{"formula": "Nb2PdPt5", "sg": "C222", "xc": "r²SCAN", "mean Pt–neighbor distance (12 nearest neighbors) [angstrom]": 2.804}
{"formula": "CoPt2Cu3", "sg": "Cmcm", "xc": "GGA-PBEsol", "mean Pt–neighbor distance (12 nearest neighbors) [angstrom]": 2.619}
{"formula": "Pd2Pt3Ag4", "sg": "Fmm2", "xc": "r²SCAN", "mean Pt–neighbor distance (12 nearest neighbors) [angstrom]": 2.820}
{"formula": "PdPt7In4", "sg": "P-1", "xc": "r²SCAN", "mean Pt–neighbor distance (12 nearest neighbors) [angstrom]": 2.871}
{"formula": "Nb2Ni3Pt", "sg": "C2", "xc": "GGA-PBEsol", "mean Pt–neighbor distance (12 nearest neighbors) [angstrom]": 2.674, "mean Ni–neighbor distance (12 nearest neighbors) [angstrom]": 2.665}